Te (Pm-3m), (111) surface, 14.5 Å film by r2SCAN (remark: doubtful: it includes the strain energy of another functional's geometry) → surface energy 0.32 J/m2
Cd<sub>3</sub>S<sub>2</sub>Se(11-20) surface (P3m1, no. 156), slab thickness = 8.5 Å by Stillinger-Weber (force field) → surface energy 0.86 J/m2
face-centered cubic ruthenium(110) surface, slab thickness = 13.2 Å by PET-OMAD-S (machine-learned potential) → surface energy 3.17 J/m2
NbRu<sub>2</sub>Ti(110) surface (Fm-3m, no. 225), slab thickness = 8.7 Å by LDA (remark: doubtful: it includes the strain energy of another functional's geometry) → surface energy 2.49 J/m2